Computed values

Formula; System; Functional; Remark; Minimum energy thermochemically required for the reaction at 0 K [eV]
electron-impact ion-pair formation from gas-phase SiHBrI2 giving SiHI2⁺ and Br⁻; -; B2GP-PLYP-D3(BJ)//ωB97X-D3(BJ); not checked against measurements; 7.78
gas-phase ion-pair formation e⁻ + Ni(CO)2(CNMe) → Ni(CO)(CNMe)⁻ + CO⁺ + e⁻; CNMe: methyl isocyanide; PBE0-D3(BJ)//ωB97X-D3(BJ); "not checked against measurements; the double hybrid and the other functionals disagree"; 14.94
gas-phase dissociative electron attachment e⁻ + TiCl(OEt) → Ti(OEt)⁻ + Cl; -; CCSD(T)//ωB97X-D3(BJ); not checked against measurements; 4.56
the gas-phase dissociative ionization e⁻ + AcOH → OAc + H⁺ + 2 e⁻; parent molecule: acetic acid; r²SCAN-D4//ωB97X-D3(BJ); -; 17.85
dissociative electron ionisation of an isolated PtO3 molecule into PtO2⁺, atomic oxygen and 2 outgoing electrons; -; r²SCAN-D4//ωB97X-D3(BJ); not checked against measurements; 14.60
gas-phase ion-pair formation e⁻ + GeEtCl2 → GeEtCl⁺ + Cl⁻ + e⁻; -; CCSD(T)//ωB97X-D3(BJ); not checked against measurements; 7.67
the gas-phase dissociative electron attachment e⁻ + Al(NEtMe)2 → Al(NEtMe) + NEtMe⁻; -; B2GP-PLYP-D3(BJ)//ωB97X-D3(BJ); not checked against measurements; 1.44
dissociation of an isolated MoO2F2 molecule into MoO2F and F⁻ upon capture of a free electron; -; r²SCAN-D4//ωB97X-D3(BJ); not checked against measurements; 2.51
fragmentation of an isolated VO(OH) molecule into VO⁻ and OH upon electron attachment; -; CCSD(T)//ωB97X-D3(BJ); "not checked against measurements; some of this molecule's thresholds have a large triples correction; spin-contaminated"; 3.35
TiF3⁺ + OH + 2e⁻ channel in electron ionization of gas-phase TiF3(OH); -; r²SCAN-D4//ωB97X-D3(BJ); not checked against measurements; 13.81
the gas-phase dissociative electron attachment e⁻ + AlH(OtBu) → Al(OtBu) + H⁻; -; PBE0-D3(BJ)//ωB97X-D3(BJ); not checked against measurements; 0.88
the gas-phase dissociative electron attachment e⁻ + ZrCpMe3 → ZrCpMe2⁻ + CH3; -; ωB97M-V//ωB97X-D3(BJ); "not checked against measurements; a ground state's spin is unsure"; 2.79
gas-phase dissociative ionization e⁻ + Ir(hfac)(cod) → Ir(hfac) + cod⁺ + 2 e⁻; cod: 1,5-cyclooctadiene, hfac: hexafluoroacetylacetonato; ωB97M-V//ωB97X-D3(BJ); not checked against measurements; 13.63
the gas-phase ion-pair formation e⁻ + CF2ClCF2Cl → CF2ClCF2⁺ + Cl⁻ + e⁻; parent molecule: 1,2-dichlorotetrafluoroethane; r²SCAN-D4//ωB97X-D3(BJ); not checked against measurements; 8.81
process PtCl2(CO)(g) + e⁻ → PtCl(CO)(g) + Cl⁺(g) + 2e⁻; -; CCSD(T)//ωB97X-D3(BJ); not checked against measurements; 15.45
the gas-phase dissociative electron attachment e⁻ + LaH3 → LaH2 + H⁻; -; r²SCAN-D4//ωB97X-D3(BJ); not checked against measurements; 2.12
gas-phase dissociative ionization e⁻ + CoCp(NH3) → Co(NH3)⁺ + Cp + 2 e⁻; -; r²SCAN-D4//ωB97X-D3(BJ); not checked against measurements; 9.71
dissociation of an isolated GeOI2 molecule into GeI2 and O⁻ upon capture of a free electron; -; ωB97M-V//ωB97X-D3(BJ); not checked against measurements; 1.94
formation of [GeCl3]⁻ together with rearranged [NiPr2]⁺ by electron impact on GeCl3(NiPr2)(g); -; PBE0-D3(BJ)//ωB97X-D3(BJ); not checked against measurements; 4.30
the gas-phase dissociative ionization e⁻ + AlCpMe2 → AlMe2 + Cp⁺ + 2 e⁻; -; PBE0-D3(BJ)//ωB97X-D3(BJ); not checked against measurements; 11.55
NbF5⁺ + C2H4 + 2e⁻ channel in electron ionization of gas-phase NbF5(C2H4); -; PBE0-D3(BJ)//ωB97X-D3(BJ); not checked against measurements; 13.46
F-loss channel forming CHF2OCF2⁻ in DEA to gaseous CF3OCHF2; parent molecule: difluoromethyl trifluoromethyl ether; B2GP-PLYP-D3(BJ)//ωB97X-D3(BJ); not checked against measurements; 3.30
gas-phase dissociative electron attachment e⁻ + Rh(allyl)(CO)3 → Rh(allyl)(CO)2⁻ + CO; -; r²SCAN-D4//ωB97X-D3(BJ); not checked against measurements; 0.02
the gas-phase dissociative ionization e⁻ + BiOCl → BiCl + O⁺ + 2 e⁻; -; PBE0-D3(BJ)//ωB97X-D3(BJ); not checked against measurements; 17.07
the gas-phase dissociative ionization e⁻ + SnF4(C2H4) → SnF4 + C2H4⁺ + 2 e⁻; -; r²SCAN-D4//ωB97X-D3(BJ); not checked against measurements; 10.59
ion-pair production in the gas phase (e + Hf(SH)3 → Hf(SH)2⁺ + SH⁻ + e); -; B2GP-PLYP-D3(BJ)//ωB97X-D3(BJ); not checked against measurements; 8.76
gas-phase dissociative electron attachment e⁻ + YCl2(SMe) → YCl2⁻ + SMe; -; ωB97M-V//ωB97X-D3(BJ); not checked against measurements; 2.18
H-loss channel forming SiHF2⁻ in DEA to gaseous SiH2F2; -; B2GP-PLYP-D3(BJ)//ωB97X-D3(BJ); not checked against measurements; 2.40
gas-phase dissociative electron attachment e⁻ + SiCpF3 → SiF3 + Cp⁻; -; B2GP-PLYP-D3(BJ)//ωB97X-D3(BJ); not checked against measurements; 1.64
gas-phase ion-pair formation e⁻ + HfCl3(StBu) → HfCl2(StBu)⁺ (rearranged) + Cl⁻ + e⁻; -; PBE0-D3(BJ)//ωB97X-D3(BJ); not checked against measurements; 8.07
process IrBr4(g) + e⁻ → IrBr3(g) + Br⁺(g) + 2e⁻; -; B2GP-PLYP-D3(BJ)//ωB97X-D3(BJ); "not checked against measurements; a ground state's spin is unsure"; 13.70
gas-phase dissociative ionization e⁻ + GeMe(OMe) → GeMe + OCH3⁺ (rearranged) + 2 e⁻; -; B2GP-PLYP-D3(BJ)//ωB97X-D3(BJ); not checked against measurements; 11.09